Computed values

LuF$_{3}$ (No. 165), neutral lutetium vacancy defect, cell size N$_{atoms}$ = 24
functional: PBE
remark: doubtful
net spin moment of the cell: 2.164 μB
largest spin moment on one atom: 0.526 μB

Hf$_{2}$N$_{2}$S (No. 164), hafnium-site vanadium, 1-in-12 replacement
functional: LAK
net spin moment of the cell: 1 μB
largest spin moment on one atom: 1.061 μB

W$_{2}$Mo$_{2}$Se$_{7}$Te (No. 156), molybdenum-site bismuth (next to 6 Se), 1-in-6 replacement
functional: PBE+D3(BJ)
remark: doubtful
net spin moment of the cell: 0.375 μB
largest spin moment on one atom: 0.148 μB

HfSnS$_{3}$Se (No. 156), sulfur-site chlorine (site 2 of 3), 1-in-12 replacement
functional: r2SCAN+D3(BJ)
remark: doubtful
net spin moment of the cell: 0.337 μB
largest spin moment on one atom: 0.060 μB

2H-AgCoO$_{2}$ (No. 194), neutral cobalt vacancy defect, cell size N$_{atoms}$ = 32
functional: PBEsol
net spin moment of the cell: 3 μB
largest spin moment on one atom: 0.527 μB

beta-Ge$_{3}$N$_{4}$, neutral native nitrogen interstitial, cell size N$_{atoms}$ = 28
functional: PBEsol
net spin moment of the cell: 1 μB

NaV3O8 (P21/m), neutral O vacancy (site 6 of 8), 48-atom cell
functional: PBEsol
net spin moment of the cell: 2 μB

Sb$_{4}$Se$_{3}$Te$_{3}$, tellurium-site bismuth (site 2 of 3) in a sheet, doped with 16.7% bismuth
functional: PBE+D3
remark: doubtful
net spin moment of the cell: 0.000 μB
largest spin moment on one atom: 0.000 μB

BaSrHfZrO$_{6}$ (No. 123), zirconium-site antimony, 1-in-4 replacement
functional: PBE
remark: doubtful
net spin moment of the cell: 0.107 μB
largest spin moment on one atom: 0.030 μB

Mg$_{3}$S$_{2}$Te (No. 156), magnesium-site antimony (next to 1 S and 3 Te), 1-in-12 replacement
functional: PBE
remark: doubtful: the moment doesn't fit the electron count, so bands are partly filled on this k-mesh
net spin moment of the cell: 0.667 μB
largest spin moment on one atom: 0.184 μB

alpha-Si$_{3}$N$_{4}$, neutral native nitrogen interstitial, cell size N$_{atoms}$ = 28
functional: PBE
net spin moment of the cell: 1 μB
largest spin moment on one atom: 0.345 μB

NaCrSe2 (R-3m), I substituting for Se, 1 in 14
functional: r²SCAN
net spin moment of the cell: 22 μB
largest spin moment on one atom: 3.156 μB

ZrTi$_{3}$O$_{8}$ (No. 21), neutral oxygen vacancy defect (site 1 of 3), cell size N$_{atoms}$ = 36
functional: r²SCAN
remark: doubtful
net spin moment of the cell: 1.926 μB

GaAlO3 (Cc), P substituting for O (next to 1 Al and 2 Ga), 1 in 24
functional: PBE+D3(BJ)
net spin moment of the cell: 1 μB
largest spin moment on one atom: 0.361 μB

TaCo2 (R-3m), neutral Co vacancy (site 2 of 2), under +1% of biaxial strain in the (111) plane, 24-atom cell
functional: PBE
remark: doubtful
net spin moment of the cell: 0.152 μB

TiSiO$_{4}$ (No. 65), neutral titanium vacancy defect, cell size N$_{atoms}$ = 24
functional: PBE
remark: doubtful: the moment doesn't fit the electron count, so bands are partly filled on this k-mesh
net spin moment of the cell: 3.09 μB
largest spin moment on one atom: 0.420 μB

WMoS$_{2}$Se$_{2}$ (No. 156), neutral antisite sulfur on the molybdenum sublattice, cell size N$_{atoms}$ = 24
functional: r2SCAN+rVV10
remark: doubtful: the moment doesn't fit the electron count, so bands are partly filled on this k-mesh
net spin moment of the cell: 0.562 μB
largest spin moment on one atom: 0.090 μB

InGa2AlO6 (R3), neutral Ga vacancy (site 1 of 2), 40-atom cell
functional: PBE
net spin moment of the cell: 3 μB
largest spin moment on one atom: 0.470 μB

CdMg$_{7}$S$_{6}$Te$_{2}$ (No. 156), magnesium-site gold (site 3 of 7), doped with 14.3% gold
functional: WC
remark: doubtful
net spin moment of the cell: 0.035 μB
largest spin moment on one atom: 0.010 μB

Li$_{2}$GeTeO$_{6}$ (No. 146), neutral germanium vacancy defect, cell size N$_{atoms}$ = 40
functional: r²SCAN
net spin moment of the cell: 4 μB
largest spin moment on one atom: 0.536 μB

monoclinic ZrO$_{2}$ (No. 14), oxygen-site nitrogen (4-fold site), doped with 6.25% nitrogen
functional: RPBE
net spin moment of the cell: 1 μB
largest spin moment on one atom: 0.536 μB

Sn3PbO4, neutral Sn vacancy (site 1 of 2) in a sheet, 32-atom cell
functional: r2SCAN+rVV10
net spin moment of the cell: 2 μB
largest spin moment on one atom: 0.107 μB

Hf$_{3}$ZrO$_{8}$ (No. 121), hafnium-site bismuth (site 1 of 2), 1-in-6 replacement
functional: mBJ
net spin moment of the cell: 1 μB
largest spin moment on one atom: 0.168 μB

WMoO$_{6}$ (No. 11), oxygen-site nitrogen (site 2 of 6), doped with 8.33% nitrogen
functional: rev-vdW-DF2
remark: doubtful
net spin moment of the cell: 0.143 μB
largest spin moment on one atom: 0.073 μB